Simulation summary

Within DFT (PBEsol), Nb6AlSb in Pm-3 is found to have a formation energy per atom of -0.25 eV atom⁻¹.